First-principles data

ScSbTe3 (Pnma, orthorhombic)
functional: r²SCAN
shear modulus: 12 GPa
Young's modulus: 30 GPa

CoC5H5O4NS·3H2O (P21, monoclinic)
functional: r2SCAN+rVV10
shear modulus: 11 GPa
Young's modulus: 30 GPa

TiCoPt (Cmcm, orthorhombic)
functional: r²SCAN
shear modulus: 76 GPa
Young's modulus: 200 GPa

Tc2Ge (I4/mmm)
functional: r²SCAN
shear modulus: 101 GPa
Young's modulus: 269 GPa